{"compound": "interstitial N at the coincidence interface of Si-terminated CoSi2(111) with β-Si3N4(0001)", "system": "one solute atom per 0.49 nm², matched at 4:1 surface cells, rotated by 0°, Si3N4 strained by -1.2% and -1.2%", "method": "DFT (r2SCAN)", "remark": "not checked against measurements; an idealized interface, with no sites tried inside the Si3N4; depends on the coverage, as the cell is narrow; may not be fully relaxed; the fracture surfaces are metastable", "free-surface segregation energy from its most stable form, which pushes one Co off its site into an interstice, in bulk CoSi2 (negative if bound) (solute on the CoSi2 fracture surface) [eV]": -0.92}